| compound | symmetry | case | experiment | method | remark | result |
|---|---|---|---|---|---|---|
| BaSnWO₆ | P312, No. 149 | - | - | DFT-LDA | - | hole mass (harmonic mean over directions) 1.936 m_e; shear modulus (Hill average) 35.37 GPa; Young's modulus (Hill average) 94.17 GPa; elastic constant C11 201.6 GPa; elastic constant C12 115.7 GPa |
| ordered InP₀.₂As₀.₆Sb₀.₂ | R3m, No. 160 | - | - | GFN1-xTB (tight binding) | - | volume 28.9 Å³/atom |
| ordered Li₃Sb₀.₅As₀.₅ | P6̄m2, No. 187 | SL with (m, n) = (1, 1) | - | DFT-LDA | doubtful: it includes the strain energy of another functional's geometry | energy of formation -0.71 eV/atom |
| Ba₃SiO | Imma, No. 74 | - | - | MACE-MPA-0 (machine-learned potential) | - | energy of formation -1.23 eV/atom |
| ScPb | P2₁/m, No. 11 | - | - | BEEF-vdW | - | density of states within about 0.4 eV of the Fermi level 0.707 states/eV per atom |
| NaLiO | F4̄3m, No. 216 | - | - | rSCAN | - | energy of formation -1.51 eV/atom |
| MgAlIn2 | I-4m2 | - | - | r2SCAN meta-GGA | - | energy of formation 0.03 eV/atom |
| Cs₂AsOF₅ | I4mm, No. 107 | - | - | HSE06 hybrid DFT | - | calculated band gap 5.39 eV |
| AgGaSe2 | P3m1 | - | AgGaSe2 (I-42d): formation enthalpy -239.4 kJ/mol (298 K, EMF) | rev-vdW-DF2 | - | energy of formation -0.28 eV/atom |
| K₂PtSb₂ | Cmcm, No. 63 | - | - | r2SCAN meta-GGA | - | mean electron mass 0.17 m_e |
| NaAg₃TiS₄ | P4̄3m, No. 215 | - | - | DFT-LDA | - | mean electron mass 0.65 m_e |
| HgPbSnSe₃ | P3m1, No. 156 | - | - | PET-MAD-S 1.6 (machine-learned potential) | - | elastic constant C11 59.58 GPa; elastic constant C12 55.39 GPa; elastic constant C13 38.42 GPa; elastic constant C33 69.56 GPa; elastic constant C44 -7.07 GPa |
| LaTlSSe | P6̄m2, No. 187 | constrained to the YTlSSe lattice | - | B1WC | - | calculated band gap 2.13 eV |
| NbW₂C₂N | Amm2, No. 38 | - | - | RPA@r²SCAN | doubtful: it includes the strain energy of another functional's geometry | energy of formation -0.46 eV/atom |
| ordered Ga₀.₅Al₀.₅P | C2/m, No. 12 | - | - | r2SCAN meta-GGA | - | volume 20.7 Å³/atom |
| MgSc2Zn | Cmmm | - | - | HSE06 hybrid DFT | - | calculated band gap 0.00 eV |